Simulation summary

| formula | system | method | c-axis κl at T = 300 K obtained by solving the BTE at the HSE06 level [W/m·K] |
|---|---|---|---|
| chalcopyrite BeN2Si | temperature: 300 | HSE06 hybrid DFT | 216.71 |